Calculated properties

| Crystal | Symmetry | System | Theory | Remark | Work function [eV] |
|---|---|---|---|---|---|
| SrZn | - | (001) slab, thickness of about 12 Å, with substitution of the outermost Zn by Cd | PBEsol | - | 2.9 |
| L12 FePd3 | - | (311) slab, 6.9 Å thick | AM05 | - | 4.6 |
| Hf2IrSi2 | P4/mbm | (100) surface, 6.2 Å film | rev-vdW-DF2 | - | 4.3 |
| tetragonal Ni4Ti | I4/m, No. 87 | (110) slab, 7.9 Å thick | LDA | - | 4.7 |
| fluorite NpO2 | - | (110) slab, 9.4 Å thick | PBEsol | doubtful | 2.9 |
| BaSr2Zn | P4mm | (110) surface, 8.5 Å film | r2SCAN+SOC | - | 2.6 |
| orthorhombic Si6VW2 | C222, No. 21 | (001) slab, 19.3 Å thick | LDA | - | 4.6 |
| ordered PtS1.5Se0.5 | - | P incorporated on the S sublattice (P(S)) (site 3 of 3) in a sheet, 1 out of 18 | HSE06 | doubtful | 6.1 |
| orthorhombic IrNb2PdSi2 | Pmc21, No. 26 | (010) slab, 7.3 Å thick | LDA | - | 4.6 |
| Ca2Ga6Y | - | (10-10) slab, approximately 13 Å in thickness, {11-20}-oriented in the parent hexagonal frame, scandium in place of the outermost calcium | HSE12s+SOC | - | 4.6 |
| Pu2Pt | Pnma | (001) surface, 9.2 Å film | PBEsol | - | 3.1 |
| tetragonal Ge2IrMo2Ni | P-4m2, No. 115 | (001) slab, 12.6 Å thick | r2SCAN | - | 4.1 |